First-principles data

According to SevenNet-l3i5 (machine-learned potential), rhombohedral TiHfBiLiO6 in #146 (remark: doubtful: the cell and its end members may not have kept one structure) has a ΔE_mix vs. R3 LiBiTi2O6 and R3 LiBiHf2O6 of 11.94 meV atom⁻¹.